First-principles data

[rev-vdW-DF2] unmodified cobalt (0001), ordered monolayer of the phosphonic acid C4H11O3P (R-PO(OH)2 → RPO3H* + ½ H2, R = butyl), 3.81 molecules per nm², 1 per cell (remark: not checked against measurements; uncertain by about 0.2 μB): change in slab spin moment due to the molecular overlayer (ferromagnetic state) = 0.1 μB per molecule